orthorhombic RhAl2 in Pmmm, #47, at the lattice parameters of Al2Cu by DFT (PBEsol) => electronic density of states near the Fermi level (within about 0.2 eV) 0.349 states/eV per atom, Drude plasma energy ħω_p averaged over directions 6.018 eV, direction-averaged ρλ 10.74 10⁻¹⁶ Ω m²